Task: estimate the DFT-HSE06 result for a fluorine dopant on an oxygen site (F<sub>O</sub>) (site 1 of 2) in rhombohedral CdBi<sub>2</sub>PbO<sub>6</sub> (space group R3, No. 146) (1-in-24 replacement).
Answer: M<sub>tot</sub> per cell 1 μ_B and maximum atom-resolved spin moment 0.174 μ_B

Q: What does DFT-HSE06 give for the (110) surface of RbAg3Te2 (space group C2/m) (13.0 Å film)?
A: The VBM depth below vacuum is 4.40 eV.

Q: What does DFT-HSE06 give for tetragonal Fe<sub>3</sub>Pt(100) (space group I4/mmm, No. 139) (9.1 Å thick layer) (remark: doubtful: the run may have ended in a false, metastable or unconverged electronic or spin state)?
A: The work function is 4.36 eV.

Task: estimate the DFT-r2SCAN result for tetragonal HoRh<sub>2</sub>B<sub>2</sub>C (space group I4/mmm, No. 139) (remark: not the ground state).
Answer: mean atomic volume 12.2 Å^3/atom

Q: What does r²SCAN+rVV10 give for a titanium dopant on a cobalt site (Ti<sub>Co</sub>) in hexagonal Co<sub>3</sub>Si (space group P6<sub>3</sub>/mmc, No. 194) (1-in-18 replacement)?
A: The substitution energy E<sub>sub</sub> is -1.03 eV.

Q: What does MVS give for rhombohedral Y<sub>8</sub>P<sub>3</sub>Se<sub>4</sub>S (space group R-3m, No. 166)?
A: The near-Fermi-level density of states (DOS, window half-width ≈ 0.4 eV) is 0.326 states/eV per atom.

Task: estimate the DFT-PBEsol result for cubic WMn<sub>2</sub>Si(110) (space group Fm-3m, No. 225) (4.1 Å thick layer).
Answer: work function 4.79 eV

Task: estimate the DFT-r2SCAN result for neutral antisite hafnium on the titanium sublattice (Hf<sub>Ti</sub>) (site 3 of 3) in monoclinic ordered Hf<sub>0.25</sub>Ti<sub>0.75</sub>O<sub>2</sub> (space group Cm, No. 8) (supercell of 36 atoms).
Answer: computed widest band gap in the vicinity of the Fermi level 2.874 eV and computed E<sub>LUMO</sub> − E<sub>HOMO</sub> 2.874 eV

Task: estimate the AM05 result for Au substituting for Li in LiPd2 (space group Fd-3m) (1 in 8) (remark: doubtful: it includes the strain energy of another functional's geometry).
Answer: substitution energy E<sub>sub</sub> 0.92 eV

Task: estimate the BLYP result for a neutral tungsten vacancy (V<sub>W</sub>) (site 2 of 2) in trigonal W<sub>2</sub>Mo<sub>3</sub>AlN<sub>6</sub> (space group P3m1, No. 156) (supercell of 48 atoms).
Answer: near-Fermi-level density of states (DOS, window half-width ≈ 0.4 eV) 0.524 states/eV per atom

Q: What does DFT-r2SCAN give for neutral antisite palladium on the germanium sublattice (Pd<sub>Ge</sub>) in hexagonal BaPd<sub>2</sub>Ge (space group P6<sub>3</sub>/mmc, No. 194) (supercell of 32 atoms)?
A: The near-Fermi-level density of states (DOS, window half-width ≈ 0.4 eV) is 0.506 states/eV per atom.

Task: estimate the HISS result for rhombohedral MgPd<sub>4</sub>Sn<sub>2</sub>(0001) (space group R-3m, No. 166) (7.2 Å thick layer).
Answer: near-Fermi-level density of states (DOS, window half-width ≈ 0.2 eV) 0.363 states/eV per atom

Task: estimate the r²SCAN+D3(BJ) result for monoclinic NbVO<sub>5</sub> (space group P2<sub>1</sub>/m, No. 11).
Answer: orientationally averaged effective hole mass (harmonic average) 2.128 m₀

Q: What does PET-OMAD-S (machine-learned potential) give for monoclinic CuIn<sub>3</sub> (space group P2<sub>1</sub>/m, No. 11) (remark: doubtful)?
A: The mean atomic volume is 21.0 Å^3/atom.

Task: estimate the DFT-r2SCAN result for monoclinic Sc<sub>3</sub>BiSbTe (space group C2, No. 5).
Answer: density 6.287 g cm⁻³, average distance from each atom to its closest neighbor 2.938 Å, length of lattice vector a 7.268 Å, lattice parameter b 12.60 Å, unit-cell parameter c 7.261 Å and conventional unit-cell parameter β 109.5 degrees

Q: What does r²SCAN+rVV10 give for rhombohedral CaLaFe<sub>2</sub>O<sub>6</sub> (space group R32, No. 155)?
A: The near-Fermi-level density of states (DOS, window half-width ≈ 0.4 eV) is 0.225 states/eV per atom, the spin polarization near the Fermi level is -2.14 % and the maximum atom-resolved spin moment is 3.602 μ_B.

Q: What does SevenNet-0 (machine-learned potential) give for rhombohedral YGaO<sub>3</sub> (space group R-3c, No. 167)?
A: The highest Γ-point phonon frequency of the simulation cell is 660.5 1/cm.

Task: estimate the BLYP result for Fe substituting for Ni in MnNiSn (space group F-43m) (1 in 8) (remark: doubtful).
Answer: near-Fermi-level density of states (DOS, window half-width ≈ 0.4 eV) 0.629 states/eV per atom, spin polarization near the Fermi level 26.56 %, M<sub>tot</sub> per cell 22.52 μ_B and maximum atom-resolved spin moment 3.204 μ_B

Task: estimate the DFT-r2SCAN result for the neutral oxygen interstitial (O<sub>i</sub>) in trigonal ordered Cd<sub>0.875</sub>Zn<sub>0.125</sub>Te (space group P3m1, No. 156) (supercell of 48 atoms).
Answer: computed widest band gap in the vicinity of the Fermi level 1.175 eV and computed E<sub>LUMO</sub> − E<sub>HOMO</sub> 1.175 eV

Task: estimate the DFT-PBEsol result for the (10-10) surface of Au5Sn (space group R32) (4.4 Å film) (remark: doubtful).
Answer: near-Fermi-level density of states (DOS, window half-width ≈ 0.2 eV) 0.297 states/eV per atom

Q: What does DFT (LDA) give for a neutral aluminum vacancy (V<sub>Al</sub>) (site 3 of 3) in orthorhombic Ga<sub>2</sub>Al<sub>3</sub>As<sub>4</sub>Sb (space group Imm2, No. 44) (30 atoms per supercell, pure elements as reference) (remark: doubtful: it includes the strain energy of another functional's geometry)?
A: The ΔE<sub>f</sub> is 4.21 eV.

Task: estimate the PET-OMat-S (machine-learned potential) result for monoclinic Ca<sub>2</sub>Mg<sub>2</sub>Ag<sub>3</sub>Au<sub>5</sub>In<sub>4</sub> (space group Cm, No. 8).
Answer: Debye temperature Θ<sub>D</sub> from the average sound velocity 156.2 K

Task: estimate the DFT-r2SCAN result for a zinc dopant on an indium site (Zn<sub>In</sub>) in orthorhombic AgInTe<sub>2</sub> (space group Pna2<sub>1</sub>, No. 33) (1-in-8 replacement).
Answer: substitution energy E<sub>sub</sub> 0.54 eV

Q: What does r²SCAN+SOC give for a 2D sheet of HfZr<sub>2</sub>Se<sub>3</sub>Te<sub>3</sub>?
A: The work function is 5.02 eV.

Q: What does DFT-r2SCAN give for neutral antisite aluminum on the iron sublattice (Al<sub>Fe</sub>) in orthorhombic CaFe<sub>2</sub>Al<sub>3</sub> (space group Cmcm, No. 63) (supercell of 24 atoms)?
A: The mean outward displacement of first-shell atoms from the defect site is 0.065 Å and the maximum displacement of a host atom from its unrelaxed position is 0.118 Å.

Task: estimate the DFT-PBEsol result for a (001) thin film of ZrIn<sub>2</sub> (approx. thickness 14 Å, Sn instead of the outermost In).
Answer: near-Fermi-level density of states (DOS, window half-width ≈ 0.2 eV) 0.496 states/eV per atom

Task: estimate the rMS-RPBEl result for a neutral P vacancy (site 5 of 7) in Ga6Al2NP7 (space group Pm) (32-atom cell) (remark: doubtful).
Answer: M<sub>tot</sub> per cell 0.332 μ_B and maximum atom-resolved spin moment 0.068 μ_B

Q: What does DFT-r2SCAN give for a neutral Bi vacancy (site 3 of 4) in CdGa4Bi4S (space group Cm) (30-atom cell) (remark: doubtful)?
A: The M<sub>tot</sub> per cell is 0.333 μ_B and the maximum atom-resolved spin moment is 0.029 μ_B.

Task: estimate the DFT-r2SCAN result for a germanium dopant on a bismuth site (Ge<sub>Bi</sub>) (11-fold site) in a sheet of CuBi (1-in-16 replacement) (remark: doubtful).
Answer: substitution energy E<sub>sub</sub> 0.48 eV

Q: What does HSE12s+SOC give for a 2D sheet of monoclinic Ca<sub>2</sub>HgBr<sub>6</sub> (space group C2/m, No. 12) (2L)?
A: The computed lowest direct bandgap is 3.323 eV and the orientationally averaged effective hole mass (harmonic average) is 1.130 m₀.

Task: estimate the r²SCAN+rVV10 result for a tellurium dopant on a selenium site (Te<sub>Se</sub>) (site 3 of 3) in triclinic Nb<sub>2</sub>W<sub>2</sub>S<sub>5</sub>Se<sub>3</sub> (space group P1, No. 1) (1-in-6 replacement).
Answer: near-Fermi-level density of states (DOS, window half-width ≈ 0.4 eV) 0.366 states/eV per atom

Task: estimate the DFT-HSE06 result for Pd substituting for Cu in chalcopyrite CuGaS2 (space group I-42d) (1 in 8) (remark: doubtful: the run may have ended in a false, metastable or unconverged electronic or spin state).
Answer: computed widest band gap in the vicinity of the Fermi level 1.268 eV and computed E<sub>LUMO</sub> − E<sub>HOMO</sub> 0.000 eV
In experiments on undoped CuGaS2 (chalcopyrite, I-42d), the band gap is 2.38 eV (298 K).